When the (0 0 1) facet of PbLa (space group I4_1/amd) (16.6 Å slab) is calculated with DFT-LDA, the work function is 3.20 eV.
We ran HISS+SOC on the Sn_Bi defect (site 2 of 2) in barium bismuthate (space group P-1) (1-in-6 replacement) and found that its DOS within ~0.4 eV of EF is 0.052 states/eV per atom.
We ran DFT (r2SCAN) on Ni2PtW (space group I-4m2) and found that its cell volume per atom is 12.9 A^3/atom.
When the (11-20) surface of RbFeO6I (space group P312) (10.1 Å film) is calculated with rMS-RPBEl, the computed E_gap is 0.50 eV.